According to DFT (PBEsol), Ti segregated at the Σ5 (210)[001] symmetric tilt grain boundary in fcc Rh (1 solute atom per 0.81 nm²) (remark: the same calculation in r2SCAN missed its lab check) has a segregation energy from a substitutional site in bulk Rh (negative if bound) (most stable site) of -0.08 eV.